Simulation summary

isolated slab with 6 metal-atom layers built from bulk antipolar Pbca Hf$_{0.5}$Zr$_{0.5}$O$_2$ in the (010) orientation, orientation given for a 10.0 Å × 5.2 Å × 5.1 Å cell, alternating hafnium and zirconium planes, biaxial strain ε = +1.5%, bare surfaces by r2SCAN+rVV10 (remark: not checked against measurements) -> tension-positive in-plane stress of the strain-matched bulk in the direction of the 5.14 Å cell edge 6.47 GPa, σ$_{22}$ for bulk material strained to match the film (axis 2 in-plane and perpendicular to the 5.14 Å cell edge, tension positive) 6.00 GPa, magnitude of the in-plane shear component of the bulk stress tensor at the same strain (x along the 5.14 Å cell vector) 0.00 GPa, in-plane surface stress τ in the direction of the 5.14 Å cell vector (positive in tension) -2.22 N/m, surface stress perpendicular to the 5.14 Å cell edge (tensile positive) -3.87 N/m, absolute shear surface stress along the 5.14 Å lattice vector 0.00 N/m
polar o-phase (Pca21) ZrO$_2$ (101) film with 8 layers of metal ions and vacuum on both sides, polar direction c, strained +1.5% along both in-plane directions, no surface passivation by r2SCAN+rVV10 (remark: not checked against measurements) -> tension-positive in-plane stress of the strain-matched bulk in the direction of the 5.14 Å cell edge 5.88 GPa, σ$_{22}$ for bulk material strained to match the film (axis 2 in-plane and perpendicular to the 5.14 Å cell edge, tension positive) 4.41 GPa, magnitude of the in-plane shear component of the bulk stress tensor at the same strain (x along the 5.14 Å cell vector) 0.04 GPa